Compound & System & Method & h_Pd above the clean-surface top atomic plane [angstrom] & Displacement Δr of Pd from its nominal lattice site [angstrom] & Pd–Si nearest-neighbour distance [angstrom] & Bader charge on Pd [e] & Maximum atomic displacement d$_{max}$ in the host [angstrom] \\
\hline
Pd substituting for one Ti atom at a depth of 0.8 Å in Si/Ti-terminated TiSi(210) & cell axes ordered b < c < a & rev-vdW-DF2 & -0.91 & 0.07 & 2.44 & -0.60 & 0.06 \\